Within PBEsol, hafnium telluride (HfTe) in P63/mmc is found to have a DOS within ~0.2 eV of EF of 0.306 states/eV per atom.

Within r2SCAN, Y2AlBN4 in P-6m2 (on the lattice of In2AlBN4) is found to have a DOS within ~0.2 eV of EF of 0.473 states/eV per atom.

Within vdW-DF-C09, CdSbP in R3m is found to have a DOS within ~0.2 eV of EF of 0.370 states/eV per atom and a mean Fermi velocity ⟨vF⟩ of 8.529 10⁵ m/s.

praseodymium iron carbide (PrFe2C2) in I4/mmm was studied in PBEsol, where its DOS within ~0.2 eV of EF equals 1.727 states/eV per atom, its spin polarization ratio near the Fermi energy equals 77.11 % and its max. atomic spin moment ms equals 1.854 μ_B.

anti-NiAs-type NbN (+2.25% shear strain between [0001] and [1-100]) was studied in r2SCAN, where its DOS within ~0.2 eV of EF equals 0.181 states/eV per atom, its mean Fermi velocity ⟨vF⟩ equals 4.547 10⁵ m/s, its elastic strain energy equals 3.506 meV/atom and its shear stress equals 4.692 GPa.

intermetallic TaMoAuAl5 in Pmm2 (+1% biaxial strain in the (100) plane, other dimensions held) was studied in r2SCAN, where its DOS within ~0.2 eV of EF equals 0.280 states/eV per atom, its elastic strain energy equals 3.215 meV/atom and its direction-averaged in-plane stress σip (positive for tension) equals 3.256 GPa.

Within r2SCAN, intermetallic Mo3Co2Ni in P-6m2 (on the lattice of Mo3Ru2Ni) is found to have a DOS within ~0.2 eV of EF of 1.066 states/eV per atom, a spin polarization ratio near the Fermi energy of -10.84 %, a stiffness matrix element C11 of 110.8 GPa, a stiffness matrix element C12 of 266.3 GPa, a stiffness matrix element C13 of 77.14 GPa and a stiffness matrix element C33 of -47.61 GPa.

magnesium tin mercury sulfide (Mg2SnHg2S5) in R3m (at 8 GPa) was studied in PBEsol, where its DOS within ~0.2 eV of EF equals 0.139 states/eV per atom.